DFT results

Crystal, System, Theory, Remark, Result
amorphous Al2O3 on an amorphous SiO2 substrate, O atom (bonded to 1 Si at 1.72 Å and 2 Al at 1.83 to 1.85 Å; 4.2 Å from the defect's centre; 1.3 Å into the amorphous Al2O3 from the interface) at an O vacancy with added F (charge -1; 1.1 Å into the amorphous Al2O3 from the interface) in a stack, r²SCAN ΔSCF on HSE06 geometries, atoms' shifts narrowly missed their lab check; one small model of the interface; atoms move off their sites, core-level O 1s binding-energy shift (relative to the mean line inside the amorphous Al2O3 without the defect) -0.49 eV
second transition state in the aqueous cleavage of the Ge-N bond of Ge(OH)3-NHGeH3 (a cluster model of germanium oxynitride) by HF with H3O⁺, "3 further explicit waters, etchant at 1 mol/L, its parts already together, associative path; at this point: Ge-N breaks", B3LYP-D4/C-PCM, -, Ge-N distance (bond to the leaving group) 2.934 Å; magnitude of the imaginary frequency 137 cm-1